Simulation summary

compound, space group, system, functional, result
2H-MoS2, P63/mmc, "Se on S's site next to Ti on Mo's site, 2H polytype, at the measured lattice, charge -2, atom: Se with 1 Ti at 2.52 Å, 2 Mo at 2.52 Å and 7 S at 3.18 to 3.22 Å, part of the defect", DFT-r2SCAN, net Bader charge on Se in the ground state -0.55 e
zinc-blende ZnSe, F-43m, "(V_Se–V_Se) defect complex, q = +2", DFT-r2SCAN, Bader partial charge q on one selenium atom lying 4.7 Å from the defect center -0.78 e; Bader partial charge q on one selenium atom lying 4.8 Å from the defect center -0.79 e; Bader partial charge q on one zinc atom lying 4.9 Å from the defect center 0.77 e; Bader partial charge q on one selenium atom lying 5.2 Å from the defect center -0.80 e; Bader partial charge q on one selenium atom lying 5.9 Å from the defect center -0.79 e